Ti6CuTe2, (10-10) film, about 12 Å thick (on the ordered crystal's own axes), with V for the outermost Ti by GGA-PBEsol → E_vac − EF 3.73 eV
Pd2Bi in Cmc21, (010) surface, 18.2 Å film by HSE → theoretical energy band gap 0.00 eV; vs observed: bulk Pd2Bi (B8_1, P63/mmc): band gap 0 eV (a metal, no gap)